First-principles data

- ordered CdS0.8Se0.2 (No. 166), neutral vacancy on the cadmium sublattice (V_Cd) (site 1 of 3), 30-atom cell: GGA-PBEsol density of states N(E) averaged over approximately E_F ± 0.4 eV 0.473 states/eV per atom
- OsTlO3 (R-3): r²SCAN (remark: doubtful) unit-cell edge length a 5.382 Å, unit-cell edge length c 20.00 Å, average nearest-neighbour interatomic distance 2.073 Å, average distance between Os and its 6 nearest neighbours 1.960 Å